Simulation summary

reaction Mo(CH2CHCHCH2)3(g) + 2 H2(g) → Mo(s) + CH2CHCHCH2(g) + 4 C2H4(g) by CCSD(T) with measured sublimation enthalpies → enthalpy of reaction at 298 K -0.41 eV
the reaction Ru(EtCp)(dmpd)(g) + 4 CH3CH(CH3)OH(g) → Ru(s) + 4 CH3C(CH3)O(g) + 7 C2H4(g), dmpd: 2,4-dimethylpentadienyl by ωB97M-V with measured sublimation enthalpies (remark: this method missed its lab check) → enthalpy of reaction at 298 K 4.52 eV